Simulation summary

- beta-Ge3N4 [P63/m]: optB88-vdW (remark: doubtful: it includes the strain energy of another functional's geometry) ΔHf -0.06 eV per atom [expt.: Ge3N4 (phase not stated): formation enthalpy -0.0967 eV/atom (298 K)]
- SiGe2N4 [P21/m], +0.5% (001) biaxial strain: r²SCAN cell length a 7.916 Å, lattice constant b 3.035 Å, unit cell dimension c 7.889 Å, density 4.632 g/cm3, ⟨dNN⟩ 1.777 Å, shortest bond length from N to its first coordination sphere 1.726 Å